Simulation summary

1. amorphous In_1Ga_3Zn_2O_x: r2SCAN meta-GGA (remark: a learned potential made the glass) fraction of 4-fold coordinated Ga atoms 77 %, fraction of 5-fold coordinated Ga atoms 22 %, fraction of 6-fold coordinated Ga atoms 1 %